Calculated properties

At the PBEsol ΔSCF on r2SCAN+rVV10 geometries level, a surface N atom (bonded to 3 Al, and to Hf of the adsorbate; 0.2 Å above the adsorbate-free surface's top heavy atom) beside adsorbed HfCp(NMe2)3 (with a ligand detached from its metal) on clean AlN(10-10) slab (coverage 0.59 per nm²) (remark: its lab check passed, but had no case like this; partly dissociated, with a bond stretched by over 18%; at best metastable, as a reacted form is lower) shows a XPS chemical shift of N 1s from the substrate component of 0.14 eV. According to RPBE ΔSCF on r2SCAN+rVV10 geometries, an N atom (bonded to 2 C and Si, and to Ru of the surface) of intact adsorbed SiH2(NEt2)2 on (2×2)-O/Ru(0001) (0.25 ML, hcp hollow) (coverage 0.57 per nm²) (remark: not checked against measurements; partly dissociated, with a bond stretched by over 18%; at best metastable, as a reacted form is lower; a bond of the surface opens) has a core-level N 1s binding-energy shift (relative to N bonded to 2 C and Si in gaseous SiH2(NEt2)2, after adding the adsorbate-free surface's work function) of 0.10 eV.